| formula | symmetry | functional | result |
|---|---|---|---|
| Sr2CaGa2Ge2 | Immm | r2SCAN | mean Bader effective charge QB of Sr 1.31 e; mean Bader effective charge QB of Ca 1.40 e; mean Bader effective charge QB of Ga -0.54 e; mean Bader effective charge QB of Ge -1.47 e |
| AgGa5Se4S4 | P-42m | r2SCAN | mean Bader effective charge QB of Ag 0.33 e; mean Bader effective charge QB of Ga 1.20 e; mean Bader effective charge QB of Se -0.69 e; mean Bader effective charge QB of S -0.89 e |
| InLa₁₂Ge₅ | Immm | r2SCAN | mean Bader effective charge QB of La 0.86 e; mean Bader effective charge QB of In -2.05 e; mean Bader effective charge QB of Ge -1.66 e |
| Ta(PO4)2 | Pnma | r2SCAN | mean Bader effective charge QB of Ta 3.17 e; mean Bader effective charge QB of P 3.90 e; mean Bader effective charge QB of O -1.37 e |
| Li4US5 | I4/m | r2SCAN | mean Bader effective charge QB of Li 0.90 e; mean Bader effective charge QB of U 2.18 e; mean Bader effective charge QB of S -1.16 e |
| Pt₃RhMo | Cm | r2SCAN | mean Bader effective charge QB of Mo 1.23 e; mean Bader effective charge QB of Rh -0.05 e; mean Bader effective charge QB of Pt -0.39 e |
| Fe₅Sr₄BaO₁₅ | P4/mmm | r2SCAN+U | mean Bader effective charge QB of Ba 1.58 e; mean Bader effective charge QB of Sr 1.64 e; mean Bader effective charge QB of Fe 1.96 e; mean Bader effective charge QB of O -1.19 e |
| Bi₄RuCl₂ | I4/m | r2SCAN+rVV10 | mean Bader effective charge QB of Ru -0.58 e; mean Bader effective charge QB of Bi 0.48 e; mean Bader effective charge QB of Cl -0.67 e |
| AlMnCa₂O₅ | Ima2 | r2SCAN+U | mean Bader effective charge QB of Ca 1.59 e; mean Bader effective charge QB of Mn 1.80 e; mean Bader effective charge QB of Al 2.55 e; mean Bader effective charge QB of O -1.51 e |
| Zr3FePd12 | P4/mmm | r2SCAN | mean Bader effective charge QB of Zr 1.81 e; mean Bader effective charge QB of Fe 0.82 e; mean Bader effective charge QB of Pd -0.52 e |
| SnZn₂Zr | P4/mmm | r2SCAN | mean Bader effective charge QB of Zr 1.24 e; mean Bader effective charge QB of Zn -0.32 e; mean Bader effective charge QB of Sn -0.59 e |
| LiCaGa4 | P-6m2 | r2SCAN | mean Bader effective charge QB of Li 0.87 e; mean Bader effective charge QB of Ca 1.33 e; mean Bader effective charge QB of Ga -0.55 e |
| Au₂Ca₃Ge₃ | Cmcm | r2SCAN | mean Bader effective charge QB of Ca 1.40 e; mean Bader effective charge QB of Au -1.12 e; mean Bader effective charge QB of Ge -0.65 e |
| Cr3Ni6Rh2 | P-1 | r2SCAN | mean Bader effective charge QB of Cr 0.77 e; mean Bader effective charge QB of Ni -0.23 e; mean Bader effective charge QB of Rh -0.47 e |
| UNaO₃Cl | P2₁/m | r2SCAN+rVV10 | mean Bader effective charge QB of Na 0.90 e; mean Bader effective charge QB of U 2.97 e; mean Bader effective charge QB of O -1.06 e; mean Bader effective charge QB of Cl -0.68 e |
| AuPdBa₄ | P4/mmm | r2SCAN | mean Bader effective charge QB of Ba 0.98 e; mean Bader effective charge QB of Pd -1.94 e; mean Bader effective charge QB of Au -1.97 e |
| Zn₃Ag₉Ca₂ | C222 | r2SCAN | mean Bader effective charge QB of Ca 1.42 e; mean Bader effective charge QB of Ag -0.38 e; mean Bader effective charge QB of Zn 0.19 e |
| Tm2Cu2In | P4/mbm | r2SCAN | mean Bader effective charge QB of Tm 1.50 e; mean Bader effective charge QB of Cu -1.14 e; mean Bader effective charge QB of In -0.73 e |
| Fr₂IF | P4/nmm | r2SCAN+rVV10 | mean Bader effective charge QB of Fr 0.86 e; mean Bader effective charge QB of I -0.81 e; mean Bader effective charge QB of F -0.90 e |
| AuBa₄Se₃ | Pm3̄m | r2SCAN+rVV10 | mean Bader effective charge QB of Ba 1.39 e; mean Bader effective charge QB of Au -1.23 e; mean Bader effective charge QB of Se -1.44 e |
| Ti2CrIn | P4/mmm | r2SCAN | mean Bader effective charge QB of Ti 0.93 e; mean Bader effective charge QB of Cr -0.95 e; mean Bader effective charge QB of In -0.91 e |
| In₄Ba₅Sb₆ | Pmmn | r2SCAN+rVV10 | mean Bader effective charge QB of Ba 1.30 e; mean Bader effective charge QB of In 0.20 e; mean Bader effective charge QB of Sb -1.22 e |
| RhAg₂TlBr₆ | R3̄ | r2SCAN+rVV10 | mean Bader effective charge QB of Tl 0.68 e; mean Bader effective charge QB of Ag 0.50 e; mean Bader effective charge QB of Rh 0.74 e; mean Bader effective charge QB of Br -0.40 e |
| TaNpCsO₆ | Imma | r2SCAN+U | mean Bader effective charge QB of Cs 0.92 e; mean Bader effective charge QB of Np 2.90 e; mean Bader effective charge QB of Ta 3.06 e; mean Bader effective charge QB of O -1.15 e |